| Formula | Case | Theory | Remark | Result |
|---|---|---|---|---|
| near-interface V_Ga-H defect at Si₃N₄ on the polar faces of Al₀.₂₅Ga₀.₇₅N | 3.2 Å into the Al0.25Ga0.75N from interface 1, the metal face, (0001), of Al0.25Ga0.75N against Si3N4 | HSE06 | one site in one model; the defect moves or rebonds away from this site; includes a wider rearrangement of the stack; this method missed its lab check | thermodynamic charge transition level ε(+4/0) referenced to the Al₀.₂₅Ga₀.₇₅N valence band maximum 0.72 eV |
| Ge atom on the Ga site of a Ga dangling bond backed by three N, near the interface of SiO₂ on the polar faces of Al₀.₂₅Ga₀.₇₅N | 0.5 Å into the Al0.25Ga0.75N from interface 1, the metal face, (0001), of Al0.25Ga0.75N against SiO2 | HISS | one site in one model; the defect moves or rebonds away from this site; includes a wider rearrangement of the stack; the same calculation in HSE06 missed its lab check | thermodynamic charge transition level ε(+2/+1) referenced to the Al₀.₂₅Ga₀.₇₅N valence band maximum 2.33 eV |